Computed values

Formula, Symmetry, Case, Method, Result
MnPTe3, -, "Ge substituting for P in a sheet, 1 in 6", r2SCAN meta-GGA, D(E) averaged from about 0.4 eV below to about 0.4 eV above EF 0.316 states/eV per atom; near-EF spin polarization 43.88 %; M_tot per cell 27.04 Bohr magnetons; maximum spin magnetic moment on a single atom 4.239 Bohr magnetons
intermetallic W2TaMo, Ama2, -, DFT (PBEsol), "D(E) averaged from about 0.4 eV below to about 0.4 eV above EF 0.691 states/eV per atom; E_mix (ref. WMo and WTa, both Ama2) 12.06 meV atom⁻¹"